In at the Si site with added H near the SiO<sub>2</sub>/Si(001) interface, interface structure 3, 3.4 Å from interface 1 on the Si side
functional: TASK
remark: one site in one model; a metastable level in HSE06; the passivant doesn't stay bonded at the defect; its rebonding leaves an atom further out short of a bond; its depth differs with its charge; the same calculation in HSE06 missed its lab check
transition level above valence band of Si (-1/-2): 0.94 eV

an O vacancy with added 2 H near the interface of HfO2/SiO2 on Si(001), 0.1 Å into the amorphous SiO2 from interface 1, the upper (001) face of Si against SiO2
functional: TASK
remark: one site in one model; a metastable level in HSE06; the passivant doesn't stay bonded at the defect; the same calculation in HSE06 missed its lab check
transition level above valence band of Si (+2/+1): 0.17 eV

interstitial C near the interface of Si4O5N2 on Si(001), 0.7 Å into the Si from interface 2, bonded to 1 H + 3 Si at charge +2, bonded to 3 Si at charge -2
functional: TASK
remark: one site in one model; one charge is only metastable; the defect moves or rebonds away from this site; the same calculation in HSE06 missed its lab check
transition level above valence band of Si (+2/+1): -0.05 eV
transition level above valence band of Si (+1/0): -0.40 eV

vacant N site near the junction of Si<sub>3</sub>N<sub>4</sub> with the (111) surface of Si, site in the amorphous Si<sub>3</sub>N<sub>4</sub> film, 4.5 Å off interface 1, CN = 3 (Si)
functional: TASK
remark: one site in one model; one charge is only metastable; the same calculation in HSE06 missed its lab check
transition level above valence band of Si (+1/-1): -0.20 eV
transition level above valence band of Si (0/-1): -0.75 eV